First-principles data

DFT-r2SCAN predicts that an O atom (bonded to 1 Ga and 3 Zn at 1.82 to 2.09 Å) in low-density non-crystalline InGaZnO4 (mass density 5.24 g/cm³) (sample 4, generated by quenching, no defect introduced) (remark: such values missed their lab check; a learned potential made the glass) has an electric quadrupole coupling constant C_Q of the O-17 nucleus of -2.92 MHz and an electric-field-gradient (EFG) asymmetry η of 0.84.